Simulation summary

Q: What does HSE06 on r2SCAN geometries give for an O atom (bonded to 1 In, 1 Ga and 1 Zn; 3.19 Å from the defect) at an O vacancy holding one H (charge +1; as H on metal; the missing O was bonded to 1 Ga and 3 Zn; nearest metals Ga at 1.7 Å, Zn at 2.0 Å, Zn at 2.3 Å, Zn at 2.6 Å and Ga at 3.8 Å) in a-InGaZnO4 (low density, 4.75 g/cc) (remark: such values missed their lab check; a learned potential made the glass)?
A: The quadrupole coupling C_Q of ¹⁷O is 6.04 MHz.